tetragonal Hf2ZrRu3 intermetallic (space group P4/mmm)
functional: r²SCAN
mean net atomic charge of Hf from Bader analysis: 1.58 e
mean net atomic charge of Zr from Bader analysis: 1.56 e
mean net atomic charge of Ru from Bader analysis: -1.57 e

rhombohedral thorium osmium iodide Th2OsI2 (space group R-3m)
functional: r2SCAN+rVV10
mean net atomic charge of Th from Bader analysis: 1.73 e
mean net atomic charge of Os from Bader analysis: -2.16 e
mean net atomic charge of I from Bader analysis: -0.65 e

rhombohedral LaCo2Cu intermetallic (space group R-3m)
functional: r²SCAN
mean net atomic charge of La from Bader analysis: 1.33 e
mean net atomic charge of Co from Bader analysis: -0.43 e
mean net atomic charge of Cu from Bader analysis: -0.47 e

tetragonal NiPdPtAl intermetallic (space group I-4m2)
functional: r²SCAN
mean net atomic charge of Ni from Bader analysis: 0.24 e
mean net atomic charge of Pd from Bader analysis: -0.77 e
mean net atomic charge of Pt from Bader analysis: -1.55 e
mean net atomic charge of Al from Bader analysis: 2.07 e

monoclinic radium platinum sulfide RaPt2S4 (space group P2_1/m)
functional: r²SCAN
mean net atomic charge of Ra from Bader analysis: 1.57 e
mean net atomic charge of Pt from Bader analysis: 0.20 e
mean net atomic charge of S from Bader analysis: -0.49 e

Sr2Ir2O7 (space group Fd-3m)
functional: r²SCAN
mean net atomic charge of Sr from Bader analysis: 1.60 e
mean net atomic charge of Ir from Bader analysis: 2.05 e
mean net atomic charge of O from Bader analysis: -1.04 e

monoclinic InGa6Sn2 intermetallic (space group C2/m)
functional: r²SCAN
mean net atomic charge of In from Bader analysis: 0.26 e
mean net atomic charge of Ga from Bader analysis: -0.05 e
mean net atomic charge of Sn from Bader analysis: 0.03 e

La4PdZn (space group F-43m)
functional: r²SCAN
mean net atomic charge of La from Bader analysis: 0.74 e
mean net atomic charge of Pd from Bader analysis: -1.85 e
mean net atomic charge of Zn from Bader analysis: -1.11 e

monoclinic thallium strontium manganese chloride TlSrMnCl5 (space group C2/c)
functional: r2SCAN+U+rVV10
mean net atomic charge of Tl from Bader analysis: 0.79 e
mean net atomic charge of Sr from Bader analysis: 1.63 e
mean net atomic charge of Mn from Bader analysis: 1.42 e
mean net atomic charge of Cl from Bader analysis: -0.77 e

hexagonal cesium chromium iodide Cs3Cr2I9 (space group P6_3/mmc)
functional: r2SCAN+U+rVV10
mean net atomic charge of Cs from Bader analysis: 0.83 e
mean net atomic charge of Cr from Bader analysis: 1.25 e
mean net atomic charge of I from Bader analysis: -0.56 e

SbNS2F6 (space group C2/m)
functional: r2SCAN+rVV10
mean net atomic charge of Sb from Bader analysis: 3.39 e
mean net atomic charge of N from Bader analysis: -1.50 e
mean net atomic charge of S from Bader analysis: 1.22 e
mean net atomic charge of F from Bader analysis: -0.72 e

hexagonal SrPt2Au3 intermetallic (space group P6/mmm)
functional: r²SCAN
mean net atomic charge of Sr from Bader analysis: 1.49 e
mean net atomic charge of Pt from Bader analysis: -0.42 e
mean net atomic charge of Au from Bader analysis: -0.22 e

LaCu3S3 (space group P-31m)
functional: r²SCAN
mean net atomic charge of La from Bader analysis: 1.77 e
mean net atomic charge of Cu from Bader analysis: 0.48 e
mean net atomic charge of S from Bader analysis: -1.07 e

monoclinic SrN (strontium mononitride) (space group C2/m)
functional: r²SCAN
mean net atomic charge of Sr from Bader analysis: 1.36 e
mean net atomic charge of N from Bader analysis: -1.36 e

rhombohedral palladium platinum antimonide PdPt3Sb8 (space group R-3)
functional: r²SCAN
mean net atomic charge of Pd from Bader analysis: -0.53 e
mean net atomic charge of Pt from Bader analysis: -0.88 e
mean net atomic charge of Sb from Bader analysis: 0.40 e

monoclinic La5Cu2 intermetallic (space group C2/c)
functional: r²SCAN
mean net atomic charge of La from Bader analysis: 0.67 e
mean net atomic charge of Cu from Bader analysis: -1.69 e

RbMnO2 (space group P-1)
functional: r2SCAN+U
mean net atomic charge of Rb from Bader analysis: 0.84 e
mean net atomic charge of Mn from Bader analysis: 1.71 e
mean net atomic charge of O from Bader analysis: -1.28 e

orthorhombic PbOs2O2Cl6 (space group Immm)
functional: r2SCAN+rVV10
mean net atomic charge of Pb from Bader analysis: 1.32 e
mean net atomic charge of Os from Bader analysis: 1.73 e
mean net atomic charge of O from Bader analysis: -0.94 e
mean net atomic charge of Cl from Bader analysis: -0.48 e

tetragonal strontium manganese fluoride Sr2MnF6 (space group P4_2/mnm)
functional: r2SCAN+U
mean net atomic charge of Sr from Bader analysis: 1.72 e
mean net atomic charge of Mn from Bader analysis: 1.66 e
mean net atomic charge of F from Bader analysis: -0.85 e

tetragonal zirconium copper silicide Zr3Cu4Si6 (space group I4/mmm)
functional: r²SCAN
mean net atomic charge of Zr from Bader analysis: 1.51 e
mean net atomic charge of Cu from Bader analysis: -0.29 e
mean net atomic charge of Si from Bader analysis: -0.56 e

tetragonal barium molybdenum iron phosphide BaMoFeP2 (space group I-4m2)
functional: r²SCAN
mean net atomic charge of Ba from Bader analysis: 1.32 e
mean net atomic charge of Mo from Bader analysis: 0.70 e
mean net atomic charge of Fe from Bader analysis: 0.41 e
mean net atomic charge of P from Bader analysis: -1.21 e

tetragonal Sc2PtCu2AuAl2 (space group P-4m2)
functional: r²SCAN
mean net atomic charge of Sc from Bader analysis: 1.60 e
mean net atomic charge of Pt from Bader analysis: -2.52 e
mean net atomic charge of Cu from Bader analysis: -0.64 e
mean net atomic charge of Au from Bader analysis: -2.10 e
mean net atomic charge of Al from Bader analysis: 1.36 e

tetragonal YNbRu2 intermetallic (space group P4/mmm)
functional: r²SCAN
mean net atomic charge of Y from Bader analysis: 1.50 e
mean net atomic charge of Nb from Bader analysis: 1.25 e
mean net atomic charge of Ru from Bader analysis: -1.37 e

Am2Bi (space group I4/mmm)
functional: r2SCAN+rVV10
mean net atomic charge of Am from Bader analysis: 0.78 e
mean net atomic charge of Bi from Bader analysis: -1.56 e

monoclinic silver palladium telluride AgPd2Te2 (space group C2/m)
functional: r²SCAN
mean net atomic charge of Ag from Bader analysis: 0.19 e
mean net atomic charge of Pd from Bader analysis: -0.17 e
mean net atomic charge of Te from Bader analysis: 0.07 e

tetragonal samarium osmium silicide SmOsSi3 (space group I4mm)
functional: r²SCAN
mean net atomic charge of Sm from Bader analysis: 1.62 e
mean net atomic charge of Os from Bader analysis: -2.32 e
mean net atomic charge of Si from Bader analysis: 0.23 e

rhombohedral barium molybdenum sulfide BaMo6S8 (space group R-3)
functional: r²SCAN
mean net atomic charge of Ba from Bader analysis: 1.54 e
mean net atomic charge of Mo from Bader analysis: 1.03 e
mean net atomic charge of S from Bader analysis: -0.97 e

Cr4Co8Al3Ge (space group R-3m)
functional: r²SCAN
mean net atomic charge of Cr from Bader analysis: 0.67 e
mean net atomic charge of Co from Bader analysis: -1.05 e
mean net atomic charge of Al from Bader analysis: 1.95 e
mean net atomic charge of Ge from Bader analysis: -0.12 e

C12H13N3O2S (space group P-1)
functional: r2SCAN+rVV10
mean net atomic charge of C from Bader analysis: 0.14 e
mean net atomic charge of H from Bader analysis: 0.15 e
mean net atomic charge of O from Bader analysis: -1.40 e
mean net atomic charge of N from Bader analysis: -1.38 e
mean net atomic charge of S from Bader analysis: 3.24 e

tetragonal La2Zn4InGa3 intermetallic (space group P-4m2)
functional: r²SCAN
mean net atomic charge of La from Bader analysis: 1.46 e
mean net atomic charge of Zn from Bader analysis: -0.30 e
mean net atomic charge of In from Bader analysis: -0.19 e
mean net atomic charge of Ga from Bader analysis: -0.51 e

monoclinic Rb6Si2O7 (space group P2_1/c)
functional: r²SCAN
mean net atomic charge of Rb from Bader analysis: 0.84 e
mean net atomic charge of Si from Bader analysis: 3.28 e
mean net atomic charge of O from Bader analysis: -1.66 e

NaLaMgPoO6 (space group P21/m)
functional: r²SCAN
mean net atomic charge of Na from Bader analysis: 0.89 e
mean net atomic charge of La from Bader analysis: 2.18 e
mean net atomic charge of Mg from Bader analysis: 1.77 e
mean net atomic charge of Po from Bader analysis: 3.01 e
mean net atomic charge of O from Bader analysis: -1.31 e